{"compound": "CuI + CH₃CH₂I → Cu(C₂H₅)I₂ (gas phase, oxidative addition)", "method": "ωB97X-D3(BJ)", "Hirshfeld charge on the Cu in the first reactant [e]": 0.36, "C-I distance (reacting bond in the second reactant) [Å]": 2.13, "C-I Mayer bond order (reacting bond in the second reactant)": 1.03, "Hirshfeld charge on the C at the reaction site in the second reactant [e]": -0.08}
{"compound": "gas-phase oxidative addition CuCp + HI → CuHCpI", "method": "ωB97X-D3(BJ)", "Hirshfeld charge on the Cu in the first reactant [e]": 0.42, "I-H distance (reacting bond in the second reactant) [Å]": 1.61, "I-H Mayer bond order (reacting bond in the second reactant)": 0.99, "Hirshfeld charge on the I in the second reactant [e]": -0.06}